DFT results

At the rSCAN level, the zirconium iron oxide Zr3FeO (Pm-3m, no. 221) (cell parameters taken from Zr3TiO) shows a net spin moment of 0.51 μB/atom. According to DFT (r2SCAN), LaNiO2 (P4/mmm) (-2.4% biaxial strain in the (001) plane) has a net spin moment of 0.22 μB/atom. According to PBEsol+SOC, the titanium chromium selenide TiCrSe2 (P-31m, no. 162) (remark: doubtful) has a net spin moment of 0.56 μB/atom. According to r²SCAN+D3(BJ)-ATM, WMoSc2Mg2O8 (C2/m, no. 12) (at p = 10 GPa) (remark: not the ground state) has a net spin moment of 0.00 μB/atom.